CsK2AgCl4 [Cmcm] | r2SCAN+rVV10 shifted to the HSE06 gap | refractive index at 589 nm (along a): 1.66 | refractive index at 589 nm (along b): 1.65 | refractive index at 589 nm (along c): 1.64
Cs2Pb2Si2O7 [P-3m1] | r2SCAN shifted to the HSE06 gap | refractive index at 589 nm (across c): 1.92 | refractive index at 589 nm (along c): 1.85
CuMnP2O7 [C2] | r2SCAN+U shifted to the HSE06 gap | refractive index at 589 nm (at 17° from c): 1.78 | refractive index at 589 nm (at 33° from a): 1.91 | refractive index at 589 nm (along b): 4.06
LiCd2InS4 [Cm] | r2SCAN shifted to the HSE06 gap | refractive index at 589 nm (along b): 2.35 | refractive index at 589 nm (nearly perpendicular to the ab plane): 2.36 | refractive index at 589 nm (at 7° from a): 2.38
strontium scandate [Pnma] | r2SCAN shifted to the HSE06 gap | refractive index at 589 nm (along a): 1.98 | refractive index at 589 nm (along b): 2.03 | refractive index at 589 nm (along c): 2.01
Ra2CmO4 [Pbam] | r2SCAN shifted to the HSE06 gap | refractive index at 589 nm (along a): 1.68 | refractive index at 589 nm (along b): 2.18 | refractive index at 589 nm (along c): 2.11
BaAg2SnSe3S [P1] | r2SCAN+rVV10 shifted to the HSE06 gap | refractive index at 589 nm (at 50° from b): 2.71 | refractive index at 589 nm (at 43° from a): 2.99 | refractive index at 589 nm (at 44° from c): 3.02
Y3AuS6 [P-1] | r2SCAN shifted to the HSE06 gap | refractive index at 589 nm (at 34° from a): 2.55 | refractive index at 589 nm (at 45° from b): 3.60 | refractive index at 589 nm (another way at 45° from b): 3.81
EuAg2SiS4 [I222] | r2SCAN shifted to the HSE06 gap | refractive index at 589 nm (along a): 2.65 | refractive index at 589 nm (along b): 2.66 | refractive index at 589 nm (along c): 2.53
Rb2Ag2ZrSe4 [C222] | r2SCAN+rVV10 shifted to the HSE06 gap | refractive index at 589 nm (along a): 2.49 | refractive index at 589 nm (along b): 2.46 | refractive index at 589 nm (along c): 2.47
NaIrF6 [R-3] | r2SCAN shifted to the HSE06 gap | refractive index at 589 nm (across c): 1.13 | refractive index at 589 nm (along c): 1.27
C16H15NO [P1] | r2SCAN+rVV10 shifted to the HSE06 gap | refractive index at 589 nm (at 3° from a): 1.69 | refractive index at 589 nm (at 4° from c): 1.83 | refractive index at 589 nm (nearly perpendicular to the ac plane): 1.91